Formula; System; Functional; Remark; Quadrupole coupling C_Q of ⁷¹Ga [MHz]
underdense amorphous InGaZnO4 of density 5.53 g/cm³; "Ga atom (bonded to 4 O; 3.90 Å from the defect) at an O vacancy (charge +2; the missing O was bonded to 2 Ga and 2 Zn; nearest metals Zn at 2.1 Å, Ga at 2.3 Å, Ga at 2.4 Å, Zn at 2.4 Å and Ga at 2.9 Å)"; HSE06 on r2SCAN geometries; "such values missed their lab check; a learned potential made the glass"; -8.1